First-principles data

CsGaO₂ (C2/m) was studied in PBEsol, where its CBM effective mass equals 0.28 mₑ.
Within HSE06, a (100) film of BaMg2Ge2 (about 9 Å thick) is found to have a calculated electronic band gap of 0.00 eV.